{"compound": "ordered Cd0.5Zn0.5Se0.5S0.5", "space_group": "R3m", "method": "an optimally tuned hybrid (PBE-based)", "tuned share of exact exchange at short range [%]": 33.8, "spread of the Wannier function that it's tuned on [Å²]": 2.95}
{"compound": "AgAl2SbTe2", "space_group": "I-4m2", "method": "an optimally tuned hybrid (PBE-based)", "tuned share of exact exchange at short range [%]": 32.6, "spread of the Wannier function that it's tuned on [Å²]": 2.98}
{"compound": "Li3PbBi3ZnCl16", "space_group": "P-4", "method": "an optimally tuned hybrid (PBE-based)", "tuned share of exact exchange at short range [%]": 39.8, "spread of the Wannier function that it's tuned on [Å²]": 1.38}
{"compound": "ordered Na2Ga0.5Al0.5TaO5", "space_group": "Pmc21", "method": "an optimally tuned hybrid (PBE-based)", "tuned share of exact exchange at short range [%]": 31.5}
{"compound": "zinc blende ZnS", "method": "an optimally tuned hybrid (PBE-based)", "tuned share of exact exchange at short range [%]": 30.9, "spread of the Wannier function that it's tuned on [Å²]": 2.99}
{"compound": "ordered In1.5Al0.5F3", "space_group": "R-3", "method": "an optimally tuned hybrid (PBE-based)", "tuned share of exact exchange at short range [%]": 52.7, "spread of the Wannier function that it's tuned on [Å²]": 2.45}
{"compound": "CsSnBi", "space_group": "Pnma", "method": "an optimally tuned hybrid (PBE-based)", "tuned share of exact exchange at short range [%]": 33.1, "spread of the Wannier function that it's tuned on [Å²]": 7.52}
{"compound": "Cu2ZnSiTe2S2", "space_group": "C2", "method": "an optimally tuned hybrid (PBE-based)", "tuned share of exact exchange at short range [%]": 26.4, "spread of the Wannier function that it's tuned on [Å²]": 0.76}